Calculated properties

With HSE06, we obtain for Hg2Cd2SeTe3 (Fmm2) a theoretical lowest direct bandgap of 0.611 eV.
Calculations on orthorhombic GaScMgS4 (Imma, #74) with HSE06 yield a theoretical lowest direct bandgap of 1.397 eV.
With DD-r2SCANH, we obtain for rhombohedral Mg4KAs3 (R-3m, #166) a theoretical lowest direct bandgap of 2.009 eV.
With optB86b-vdW, we obtain for tetragonal Cu2SrBaS2F2 (P4mm, #99) (+3.6% shear strain between [110] and [001]) a theoretical lowest direct bandgap of 1.650 eV.
With PBEsol, we obtain for trigonal Al2In2AsP3 (P3m1, #156) a theoretical lowest direct bandgap of 0.978 eV.
With GW (G₀W₀@r2SCAN), we obtain for tetragonal GaInSc2N4 (P4mm, #99) a theoretical lowest direct bandgap of 1.700 eV.
Calculations on tetragonal BiSr4TeSBr (I-4m2, #119) with PBEsol yield a theoretical lowest direct bandgap of 0.900 eV.
Calculations on rhombohedral InRbO2 (R-3m, #166) with LDA yield a theoretical lowest direct bandgap of 2.190 eV.